{"compound": "ordered ZnTe₀.₇₅Se₀.₂₅", "space_group": "No. 121", "method": "r²SCAN's harmonic phonons", "band gap shift due to zero-point motion in a fixed cell, with phonons from r2SCAN [meV]": -43, "vibrational correction to Eg at 300 K and fixed lattice constants from r2SCAN lattice dynamics [meV]": -110}